DFT results

1. MgCdSn2P2As2 in P1: DFT-HSE06 density 4.580 g/cm3, average nearest-neighbour interatomic distance 2.554 Å, cell parameter a 6.019 Å, b-axis length 6.019 Å, c lattice constant 7.226 Å, average nearest-neighbor distance around Mg (CN = 4) 2.584 Å
2. Ni7Ag in Fm-3m, #225: DFT-r2SCAN density 9.468 g/cm3, average nearest-neighbour interatomic distance 2.524 Å, cell parameter a 7.139 Å, average distance from the Ni site to its 12 nearest neighbors 2.524 Å
3. BeZnSi2Sb3P in P1, #1: DFT-PBEsol density 4.697 g/cm3, average nearest-neighbour interatomic distance 2.328 Å, cell parameter a 5.713 Å, b-axis length 5.742 Å, c lattice constant 6.939 Å, average nearest-neighbor distance around P (CN = 4) 2.275 Å
4. Cs2TlInO4 in P2/m, #10: DFT-r2SCAN density 7.638 g/cm3, average nearest-neighbour interatomic distance 2.451 Å, cell parameter a 6.044 Å, b-axis length 3.482 Å, c lattice constant 7.001 Å, lattice parameter β (conventional cell) 106.7 degrees
5. rutile magnesium fluoride in P42/mnm, #136, relaxed from the Pnnm structure: DFT-r2SCAN density 3.215 g/cm3, average nearest-neighbour interatomic distance 1.972 Å, cell parameter a 4.605 Å, c lattice constant 3.035 Å, minimum distance from Mg to any other atom 1.972 Å [expt.: density = 3.13 g/cm³ (tetragonal), a = 4.621, c = 3.052 Å (rutile)]
6. Li2Be2PBi in P4mm, #99: DFT-r2SCAN density 4.684 g/cm3, average nearest-neighbour interatomic distance 2.461 Å, cell parameter a 3.870 Å, c lattice constant 6.436 Å, average distance from the Bi site to its 4 nearest neighbors 2.549 Å
7. YTiBr6 in R3, #146: r2SCAN+D3(BJ) density 4.120 g/cm3, average nearest-neighbour interatomic distance 2.617 Å, cell parameter a 6.770 Å, c lattice constant 18.77 Å, average nearest-neighbor distance around Y (CN = 6) 2.786 Å, average nearest-neighbor distance around Ti (CN = 6) 2.593 Å
8. ScAgS2 in P-421m: DFT-r2SCAN density 4.653 g/cm3, average nearest-neighbour interatomic distance 2.551 Å, cell parameter a 6.359 Å, c lattice constant 3.829 Å, average distance from the S site to its 5 nearest neighbors 2.605 Å
9. Hf3V2CN4 in P3m1, #156: DFT-PBEsol density 11.09 g/cm3, average nearest-neighbour interatomic distance 2.177 Å, cell parameter a 2.960 Å, c lattice constant 13.92 Å, average distance from the Hf site to its 6 nearest neighbors 2.258 Å
10. Cu3S2 in R32, #155: DFT-r2SCAN density 5.598 g/cm3, average nearest-neighbour interatomic distance 2.312 Å, cell parameter a 5.924 Å, c lattice constant 7.459 Å, average distance from the Cu site to its 8 nearest neighbors 2.497 Å
11. TaMo2 in Fd-3m, #227: DFT-r2SCAN density 12.19 g/cm3, average nearest-neighbour interatomic distance 2.769 Å, cell parameter a 7.407 Å, average distance from the Mo site to its 6 nearest neighbors 2.619 Å
12. cadmium selenate in Pmn21, #31: DFT-r2SCAN density 5.224 g/cm3, average nearest-neighbour interatomic distance 1.745 Å, cell parameter a 6.600 Å, b-axis length 4.949 Å, c lattice constant 4.970 Å, average distance from the Cd site to its 6 nearest neighbors 2.341 Å
13. Ta2CoNi3 in R-3m: DFT-r2SCAN density 13.18 g/cm3, average nearest-neighbour interatomic distance 2.499 Å, cell parameter a 4.719 Å, c lattice constant 11.70 Å, average nearest-neighbor distance around Co (CN = 6) 2.378 Å, average nearest-neighbor distance around Ni (CN = 6) 2.366 Å
14. K2MgTiTe4 in I-42m, #121: DFT-HSE06 density 4.003 g/cm3, average nearest-neighbour interatomic distance 2.887 Å, cell parameter a 8.760 Å, c lattice constant 7.144 Å, average distance from the Ti site to its 4 nearest neighbors 2.624 Å
15. Sn3SeTeS in C2, #5: DFT-r2SCAN (remark: doubtful: the cells may differ in a second way, such as a distortion that only some of them made, so their differences needn't come from the stated change) density 5.739 g/cm3, average nearest-neighbour interatomic distance 2.865 Å
16. HfTiS2Se2 in P3m1, #156: r2SCAN+rVV10 density 5.490 g/cm3, average nearest-neighbour interatomic distance 2.526 Å, cell parameter a 3.597 Å, c lattice constant 24.21 Å, average distance from the Hf site to its 6 nearest neighbors 2.585 Å
17. La4SeS3Po2 in Cm, #8: DFT-PBEsol density 6.240 g/cm3, average nearest-neighbour interatomic distance 2.942 Å, cell parameter a 17.70 Å, b-axis length 4.741 Å, c lattice constant 8.230 Å, lattice parameter β (conventional cell) 117.7 degrees
18. Al2BiAsTe4 in P2/m, #10: DFT-PBEsol density 6.648 g/cm3, average nearest-neighbour interatomic distance 2.913 Å, cell parameter a 7.241 Å, b-axis length 4.087 Å, c lattice constant 7.520 Å, lattice parameter β (conventional cell) 107.8 degrees
19. Ba2SrMg2P4 in C2/m, #12: DFT-r2SCAN density 3.727 g/cm3, average nearest-neighbour interatomic distance 2.713 Å, cell parameter a 16.46 Å, b-axis length 4.500 Å, c lattice constant 6.898 Å, lattice parameter β (conventional cell) 111.2 degrees
20. Cd2HgZn2Te5 in R3m: DFT-r2SCAN density 6.086 g/cm3, average nearest-neighbour interatomic distance 2.729 Å, cell parameter a 4.501 Å, c lattice constant 55.71 Å, average distance from the Te site to its 4 nearest neighbors 2.768 Å
21. HfZr2RuN4 in I4/mmm: DFT-r2SCAN density 9.344 g/cm3, average nearest-neighbour interatomic distance 2.208 Å, cell parameter a 4.549 Å, c lattice constant 8.897 Å, average distance from the Ru site to its 6 nearest neighbors 2.278 Å
22. Mo2Ru4RhAl in R-3m, #166: DFT-r2SCAN density 10.65 g/cm3, average nearest-neighbour interatomic distance 2.528 Å, cell parameter a 4.299 Å, c lattice constant 21.22 Å, average distance from the Rh site to its 14 nearest neighbors 2.808 Å
23. Fe9Zn2Cd in Cmmm: DFT-PBEsol (remark: doubtful) density 8.980 g/cm3, average nearest-neighbour interatomic distance 2.422 Å, cell parameter a 3.552 Å, b-axis length 10.66 Å, c lattice constant 7.286 Å, average nearest-neighbor distance around Zn (CN = 12) 2.611 Å
24. rutile SnO2 in P42/mnm: DFT-HSE06 density 6.942 g/cm3, average nearest-neighbour interatomic distance 2.059 Å, cell parameter a 4.755 Å, c lattice constant 3.189 Å, minimum distance from Sn to any other atom 2.059 Å [expt.: density = 6.99 g/cm³ (cassiterite, gem-quality mineral), a = 4.737, c = 3.186 Å (rutile, 298 K)]
25. ScIn3Se6 in R3m, #160: r2SCAN+D3(BJ) density 5.688 g/cm3, average nearest-neighbour interatomic distance 2.682 Å, cell parameter a 3.932 Å, c lattice constant 56.46 Å, average distance from the In site to its 6 nearest neighbors 2.788 Å
26. Ti3Cr2Si2C7 in R3m: DFT-r2SCAN density 3.918 g/cm3, average nearest-neighbour interatomic distance 1.942 Å, cell parameter a 3.193 Å, c lattice constant 55.86 Å, average distance from the Cr site to its 4 nearest neighbors 1.942 Å
27. ScTiCo4 in F-43m: DFT-r2SCAN density 7.331 g/cm3, average nearest-neighbour interatomic distance 2.495 Å, cell parameter a 6.677 Å, average distance from the Ti site to its 16 nearest neighbors 2.799 Å
28. Ti4SiSn in C2/m: DFT-r2SCAN density 5.576 g/cm3, average nearest-neighbour interatomic distance 2.752 Å, cell parameter a 9.453 Å, b-axis length 3.232 Å, c lattice constant 7.106 Å, lattice parameter β (conventional cell) 111.9 degrees
29. Co4P4Se3S in R3, #146: DFT-r2SCAN density 6.133 g/cm3, average nearest-neighbour interatomic distance 2.249 Å, cell parameter a 7.828 Å, c lattice constant 9.622 Å, average nearest-neighbor distance around S (CN = 4) 2.296 Å, average nearest-neighbor distance around Se (CN = 4) 2.347 Å
30. LaGd2In3 in P4/mmm, #123: DFT-PBEsol density 8.283 g/cm3, average nearest-neighbour interatomic distance 3.301 Å, cell parameter a 3.427 Å, c lattice constant 13.62 Å, average distance from the Gd site to its 8 nearest neighbors 3.282 Å
31. BaSr2La4O9 in R3, #146: DFT-r2SCAN density 5.548 g/cm3, average nearest-neighbour interatomic distance 2.368 Å, cell parameter a 6.253 Å, c lattice constant 26.84 Å, average nearest-neighbor distance around Ba (CN = 3) 2.575 Å, average nearest-neighbor distance around Sr (CN = 3) 2.508 Å
32. HgAlTeBr in P3m1, #156: DFT-PBEsol density 5.419 g/cm3, average nearest-neighbour interatomic distance 2.716 Å, cell parameter a 4.059 Å, c lattice constant 9.343 Å, average distance from the Te site to its 3 nearest neighbors 2.657 Å